Calculated properties

crystal; case; theory; remark; result
aminated (001)-oriented monoclinic HfO2 with surface densities of 3.8 nm⁻² for bridging NH2 and 3.8 nm⁻² for bridging OH; "C atom (in C5H7O2; bonded to O and 2 C; one of 2 alike) of reacted acetylacetone (enol) (split into C5H7O2 (on Hf) and H (on N)), coverage 0.95 per nm²"; PBEsol ΔSCF on r2SCAN+rVV10 geometries; "not checked against measurements; the surface is metastable, as it has a lower form; other products may be lower; less sure, as electrons probably drifted into a level that the hole pulls down"; C 1s core-level shift (CLS) vs. C bonded to O and 2 C in gas-phase Hacac (C–O 1.25 Å, C–C 1.43–1.50 Å) -1.10 eV
α-cristobalite SiO2(101) with 2.4 OSiMe3 and 2.4 OH per nm²; "C atom (in a molecule with no bond to the surface; bonded to 3 H and N; one of 6 alike) of intact adsorbed SiH(NMe2)3, coverage 0.61 per nm²"; PBEsol ΔSCF on r2SCAN+rVV10 geometries; "not checked against measurements; one of several forms of this termination"; ΔBE(C 1s) vs. C bonded to 3 H and N in SiH(NMe2)3(g) -0.87 eV